DFT results

Crystal, Space group, Theory, VB1–VB2 splitting [eV]
RhTlRb2F6, Fm-3m, r²SCAN, 0.00
ThRb2Br2Cl4, I4/mmm, r2SCAN+rVV10, 0.00
ZnYCsSe3, Cmcm, r2SCAN+rVV10, 0.08
LiAuI4O12, P-1, r2SCAN+rVV10, 0.18
Ta2Th2O9, C2221, r²SCAN, 0.02
Ba3PbO4, C2/m, r²SCAN, 0.01
MoCeBaN4, P21/m, r²SCAN, 0.26
NaGeH, P21/m, r²SCAN, 1.01
YLa2Tl3S6, C2/m, r2SCAN+rVV10, 1.04
Ag(C6H6N4)(PF6), P-1, r2SCAN+rVV10, 0.64
ZrSrSi2O7, P21/c, r²SCAN, 0.00
Rh2PdK2O6, C2/m, r²SCAN, 0.19
ScAl3N4, Cm, r²SCAN, 0.08
C3H13CaO11P, P21, r2SCAN+rVV10, 0.00
CaBi2PdO6, R3, r²SCAN, 0.39
PtKCsP2, Cmcm, r2SCAN+rVV10, 0.63
SrSnO3 (strontium stannate), C2/c, r²SCAN, 0.01
C14H11NO, P21, r2SCAN+rVV10, 0.15
K2Se5 (potassium pentaselenide), C2/m, r2SCAN+rVV10, 0.98
SnNa5P3, P21/c, r²SCAN, 0.00
La2GeAt2, R-3m, r2SCAN+rVV10, 0.00
CsTbP4O12, P21, r²SCAN, 0.00
MgGeB2O6, C2/c, r²SCAN, 0.57
Ag2HP3O9, P-1, r²SCAN, 0.01